Computed values

According to r²SCAN, the (Al(Zr) + H(i)) complex in HfZrO4 (hafnium zirconium oxide) [Pc, #7] (polar orthorhombic phase, Hf and Zr in alternate (001) planes, charge -2, C1 symmetry, local vibrational mode: the 3rd highest of 3) has a harmonic wavenumber of 1106 1/cm, an ω_harm (96-site cell, 1 k-point) of 1124 1/cm, an ω_harm (defect H → D) of 816 1/cm and a harmonic frequency ω with an O atom 2.28 Å away from the defect's H labeled as ¹⁸O instead of ¹⁶O of 1104 1/cm.

According to transition-state theory on r²SCAN+rVV10, bis(2,4-dimethylpentadienyl)ruthenium adsorbed on a full inhibitor layer of bis(dimethylamino)dimethylsilane (bound by SiMe2(NMe2)2 + H* → SiC4H12N* + C2H7N; 0.7 per nm²) on methylated amorphous SiO2 (a model of SiOCH), with 2.8 Si-CH3 and 1.4 OH per nm² (1.45 nm² cell, gas at 10 Pa) (remark: not checked against measurements; one patch of a glass that a learned potential made; the slab may have a lower form; with estimated vibrations) has a log₁₀ of the equilibrium fractional surface coverage of the undissociated molecule at 250 °C, reactions excluded of -8.9.

At the ωB97X-D3(BJ) level, gaseous AlCl2(NH2)⁻ (doublet, anion of: amidodichloroaluminium) shows a zero-point energy correction of 0.736 eV, a minimum harmonic frequency ω_min of 73 1/cm and a highest ν_harm of 3665 1/cm.

At the r²SCAN+rVV10 level, the ligand transfer F* + TiCl4 → Cl* + TiFCl3, which hands Cl to a top Sn atom (originally bonded to 6 F) on SnF4(001) (lateral cell area of 1.65 nm²) (remark: not checked against measurements) shows an initial-state adsorption energy E_ads (negative values indicate binding) of -0.46 eV, a ΔE (separated reactants → separated products) of -0.51 eV, a ΔE_rxn (separated reactants → adsorbed products, before desorption) of -1.11 eV and an energy change on desorption of the gaseous product of 0.60 eV.

According to rev-vdW-DF2//r²SCAN+rVV10, HCl adsorbed on hydroxylated monoclinic HfO2(-111), with 2.3 terminal OH, 2.3 bridging OH and 2.3 H2O per nm² (coverage 0.76 per nm², intact) (remark: not checked against measurements; at best metastable, as a reacted form is lower in r2SCAN+rVV10) has an E_slab+ads − E_slab − E_ads,free of -0.40 eV.

At the optB88-vdW//rev-vdW-DF2 level, the reaction Rh(cod)* + O* → Rh(cyclo[CH2CH2CHCHCH2CHCHCH])* + OH* on Rh(111) (cod: 1,5-cyclooctadiene) (remark: this method puts whole depositions too far uphill) shows an energy of reaction with all species adsorbed separately of 0.44 eV.

At the RPBE + transition-state theory with r²SCAN vibrations level, ZrSi (zirconium silicide) [Cmcm, #63] (at stoichiometry) (remark: the same calculation in r2SCAN missed its lab check on diffusion in compounds; a lower path may exist) shows a diffusion activation energy Q of Zr in the c direction at 300 °C (net atomic transport, not tracer) of 5.27 eV, a log10 of the mass-transport (non-tracer) diffusion coefficient of Zr along the c axis in cm²/s at 100 °C of -71.4, a log10 of the mass-transport (non-tracer) diffusion coefficient of Zr along the c axis in cm²/s at 300 °C of -46.5 and a log10 of the mass-transport (non-tracer) diffusion coefficient of Zr along the c axis in cm²/s at 400 °C of -39.6.

According to r²SCAN+rVV10, the reaction [C4H9S]* + HfI4 → I* + [C4H9S]HfI3 at a full inhibitor layer of butanethiol (bound by BuSH → C4H9S* + ½ H2; 5.7 per nm²) on clean (0001) facet of Ru (lateral cell area: 1.57 nm²) (remark: not checked against measurements) has a reaction energy to the adsorbed products, relative to the separated reactants of -0.49 eV.

At the HSE06 + Boltzmann transport with a constant mean free path level, the Lu-Rh-Sn compound LuRhSn [P-62m, #189] (r2SCAN lattice parameters and atomic positions) (remark: the same calculation in r2SCAN missed its lab check) shows a Hall carrier concentration n_H at 295 K (from the magnitude of the mean R_H) of 1.51 ×10²² cm⁻³ and a μ_H/λ at 295 K (mean free path λ in nm) of 2.17 cm²/(V s).

At the HISS + one-dimensional multiphonon theory with HSE06 coupling level, the S(O) defect in monoclinic O2Zr [P2_1/c, #14] (3-fold Zr-coordinated O site, mean distance 2.09 Å, total magnetic moment 0 μB for q = +4 and 1 μB for q = +3) (remark: it has rearranged away from the named sites; one charge is never the lowest (negative U); a lower electronic state was found; one vibration describes it poorly; the host also self-traps holes; the repulsion is overstated; depends on where the coupling is taken; such values missed their lab check badly, and real capture can be far faster) shows a hole-capture cross section of the +3 charge state at 300 K, direct multiphonon process of 6.4e-22 cm².

At the optB88-vdW//r²SCAN+rVV10 level, a full inhibitor layer of (dimethylamino)dimethyl(octyl)silane (bound by SiMe2(nOct)(NMe2) + H* → SiC10H23* + C2H7N) on amorphous Al2O3 with 7.2 OH per nm² (1.11 nm² cell, 2.7 molecules per nm²) (remark: r2SCAN+rVV10 missed its lab check on layers' densities and losses; one patch of a glass that a learned potential made; the slab has a lower form) shows a layer-averaged reaction energy per molecule of -1.61 eV and a reaction energy for returning the most weakly bound molecule to the layer of -1.54 eV.

According to r²SCAN+rVV10, the reaction SiMe3(OMe) → SiMe3* + OMe* (SiMe3(OMe) = methoxytrimethylsilane) on clean (111) facet of Cu (lateral cell area: 0.88 nm²) has a net Bader charge of the reacting Cu atom at the TS of 0.18 e, a net Bader charge of the reacting Si atom at the TS of 2.54 e and a net Bader charge of the reacting O atom at the TS of -1.22 e.

According to r²SCAN, N on Si's site next to interstitial F in diamond cubic Si [Fd-3m] (charge 0, C1 but nearly Cs symmetry, atom: the defect's N, with 3 Si as neighbours) has a highest single-atom vibrational wavenumber with all other atoms frozen of 623 1/cm, a middle principal Einstein frequency of the atom with the rest of the lattice held fixed of 608 1/cm and a single-atom vibrational frequency in the softest direction with all other atoms frozen of 432 1/cm.

According to DD-PBE0 on HSE06 geometries, the Mg(Ti) defect in rutile O2Ti [P4_2/mnm, #136] (charge -1, spin 1/2, about Cs symmetry, nucleus: Mg with 6 O at 2.03 to 2.08 Å, part of the defect, 2.08 Å from the atom with the most spin) (remark: this charge is never the stable one; the isotropic part lacks core polarization) has an isotropic part of the ²⁵Mg hyperfine tensor of 2.10 MHz and a b(²⁵Mg) = (A∥ − a)/2 of -0.27 MHz.

At the r²SCAN+rVV10 level, brookite-phase TiO2 with 1 of the Ti sites in 8 formula units occupied by Si (P1 crystal, free of mechanical stress) (remark: not checked against measurements; the brookite cell's phonons weren't tested) shows a min. lattice const. of 5.079 Å, an intermediate lattice parameter of 5.371 Å, a longest unit-cell edge of 9.057 Å, a volume per f.u. of 30.88 Å3 and a maximum atomic displacement from ideal positions of 0.19 Å.

According to harmonic transition-state theory on optB88-vdW//rev-vdW-DF2, the loss of one H atom from adsorbed CH2CH2OH to the Pt(111) surface, leaving CH2CHOH* and H* (remark: the same calculation in rev-vdW-DF2 missed its lab check on barriers) has a log10(k_f/s⁻¹) at 200 °C of 9.7, a log10(k_f/s⁻¹) at 300 °C of 10.3, a log10(k_f/s⁻¹) at 400 °C of 10.8 and a log10 k_b (s⁻¹ per site, unit coverages) at 300 °C of 6.4.

At the LAK ΔSCF on r²SCAN geometries level, a Hf atom (bonded to 6 O at 1.98 to 2.38 Å; 3.5 Å from the defect's centre; 3.0 Å into the monoclinic HfO2(010) from the electrode's outer plane) at Cl on O's site (2.1 Å into the monoclinic HfO2(010) from the electrode's outer plane) in a stack of W(110)/m-HfO2(010)/W(110) stack with 5.6 extra O atoms per nm² (remark: atoms' shifts narrowly missed their lab check; one small model of the interface; includes a wider rearrangement of the stack; atoms move off their sites; a final state screened by an electron from the metal, up to 1 eV under the poorly screened one; the oxide's binding energies are probably too high) shows a ΔE_B(Hf 4f) relative to HfF4 vapor (solid referred to the Fermi level, vapor to the vacuum level) of -8.42 eV.

At the RPBE//rev-vdW-DF2 level, Si2H6 adsorbed on Cl-precovered Mo(110) with 5.3 Cl atoms per nm² (simulation cell of 1.12 nm² in the surface plane) (remark: the same calculation in rev-vdW-DF2 missed its lab check on clean surfaces; an adsorbate has partly split; it may split as it lands) shows a chemisorption or physisorption energy (negative if bound) of -1.25 eV.

According to r²SCAN, an O atom (bonded to 1 In, 1 Ga and 1 Zn; 3.45 Å from the defect) at interstitial H (charge -1; as a hydroxyl; nearest metals Ga at 2.5 Å, Ga at 2.5 Å, Ga at 2.8 Å, Ga at 2.9 Å and In at 3.0 Å) in a-InGaZnO4 (remark: not checked against measurements; a learned potential made the glass; metals trap two of the electrons, and in HSE06 such forms are almost never as stable as charge +1; includes a lasting rearrangement of the glass; without the cell's charged background, about 0.2 eV higher per unit of positive charge; with the core hole its sign may differ) has an initial-state O 1s core-level binding energy shift relative to the O average in the defect-free film of -0.37 eV and an O 1s binding energy shift in the initial-state approximation, relative to the same atom without the defect of -0.16 eV.

At the HSE06 on r²SCAN+rVV10 geometries level, B1 MgO with 2 substitutional Be on the Mg sublattice per 16-formula-unit supercell (one special quasirandom structure, (111) epitaxial film, biaxial misfit strain -1%, P1) (remark: not checked against measurements) shows a computed band-gap energy of 6.6 eV.

According to r²SCAN molecular dynamics, one impact of a neutral 5 eV Ar atom on graphite(0001) (incident at 60° from the normal, on a line that passes 1.74 Å from C at the top and 1.03 Å from C at the top, slab at 0 K) (remark: the total energy wasn't well conserved; one trajectory, not a mean) has a maximum recoil energy of any C target atom of 0.25 eV.

According to r²SCAN ΔSCF, amorphous 3:1:1 indium-gallium-zinc oxide (quenched structure 4, no defects) (remark: such values missed their lab check; a learned potential made the glass) has a Δ[E_B(O 1s) − E_B(In 3d)] (mean binding energies, relative to crystalline In2O3) of 0.03 eV, a change in the average O 1s − Ga 2p binding energy difference relative to crystalline β-Ga2O3 of -0.46 eV and a Δ[E_B(O 1s) − E_B(Zn 2p)] (mean binding energies, relative to crystalline ZnO) of -0.41 eV.

According to harmonic transition-state theory on rev-vdW-DF2, the loss of one H atom from adsorbed CH3CCH to the Ni(111) surface, leaving CH3CC* and H* (remark: this method missed its lab check on barriers) has a log10(k_f/s⁻¹) at 200 °C of 3.6, a log10(k_f/s⁻¹) at 300 °C of 5.4, a log10(k_f/s⁻¹) at 400 °C of 6.7, a log10 k_b (s⁻¹ per site, unit coverages) at 300 °C of 6.8 and a log10 of the reaction probability per gas-surface collision at 300 °C of 0.0.

At the r²SCAN+rVV10//rev-vdW-DF2 level, Ti(N(CH3)2)2Cp adsorbed on Al-terminated Al3Ti(110) (remark: the same calculation in rev-vdW-DF2 missed its lab check; may include the slab's own magnetism) shows an energy of formation from Ti(s), CH4(g), NH3(g) and H2(g) of 6.85 eV.

According to rev-vdW-DF2, Ti incorporated at one Si lattice site in the surface plane of NiSi(010) with mixed Ni–Si termination (b < a < c setting) has a height of the titanium atom over the uppermost atoms of the pristine surface of 0.18 Å, a Ti displacement from the ideal lattice site of 0.42 Å, a nearest Ti–Ni separation of 2.37 Å, a nearest Ti–Si separation of 2.74 Å, a q_Bader(Ti) of 1.19 e and a maximum host-atom displacement of 0.16 Å.

At the ωB97X-D3(BJ) level, gaseous Bi(OMe)2 (name: dimethoxobismuth) shows a central atom–ligand distance d(Bi–O) of 2.055 Å and an angle O-Bi-O of 96 deg.

At the PW6B95-D3(BJ)//ωB97X-D3(BJ) level, an intermediate of the gas-phase reaction WCl5 + Si(OCH3)(OSiH3)3 → W(OSi(OSiH3)3)Cl4 + CH3Cl (doublet, whose only reacting bonds are the old W-Cl and the new W-O; second reactant: a molecular model of a methoxy group; surface modeled: silica) (remark: not checked against measurements; strong spin-orbit coupling is left out) shows an enthalpy relative to the separated reactants at 298 K of 38.8 kJ/mol.

At the ωB97M-V//ωB97X-D3(BJ) level, Br-atom loss on electron ionization of gaseous SF4Br (products: SF4⁺ + Br + 2 e⁻) (remark: not checked against measurements; a species has a lower, rearranged form; the neutral has a lower form) shows a thermochemical threshold at 0 K of 10.86 eV.

At the harmonic transition-state theory on rev-vdW-DF2 level, the dissociation of TaNI4* into TaNI3* and I* on N-terminated ε-TaN(10-11) (remark: this method missed its lab check on barriers) shows a log10(k_f/s⁻¹) at 200 °C of 12.2, a log10(k_f/s⁻¹) at 300 °C of 12.2, a log10(k_f/s⁻¹) at 400 °C of 12.2 and a log10 k_b (s⁻¹ per site, unit coverages) at 300 °C of 0.8.

According to r²SCAN, an In atom (bonded to 6 O; 2.97 Å from the defect) at interstitial H (charge -1; as H on metal; nearest metals In at 1.9 Å, In at 1.9 Å, In at 2.4 Å, Zn at 2.7 Å and In at 3.0 Å) in amorphous 10:1:1 indium-gallium-zinc oxide (remark: such values missed their lab check, which had only other elements; a learned potential made the glass; usually not the lowest form at this charge) has a ¹¹⁵In quadrupole coupling C_Q (eQV_zz/h) of 154 MHz and an electric-field-gradient (EFG) asymmetry η of 0.35.

According to rev-vdW-DF2, SiFI2* on Si-terminated C54-TiSi2(111) (remark: this method missed its lab check) has an E_f (vs. HF(g), SiH4(g), HI(g), H2(g)) of -3.69 eV.

According to r²SCAN+rVV10, tetragonal (P42/nmc) ZrO2 with Si on 6.25% of the cation sites (clamped to the polar phase's (111) plane at +2% biaxial strain, in its own lowest orientation, one quasi-random Zr30Si2O64 cell) (remark: the tetragonal cell is distorted, and is tetragonal only on average) has a volumetric mass density of 5.813 g/cm^3 and an effective IR-active phonon frequency of 270 1/cm.